Cs2BrClF2 in I4mm, tetragonal, neutral Br vacancy defect (Vac_Br), 30-atom supercell, referenced to the pure elements
functional: HSE06
formation energy E_f: 1.14 eV

Ta2NbTi2C5 in R-3m, rhombohedral, neutral Ti vacancy defect (Vac_Ti), 40-atom supercell, referenced to the pure elements
functional: HSE06
remark: doubtful: it includes the strain energy of another functional's geometry
formation energy E_f: 7.96 eV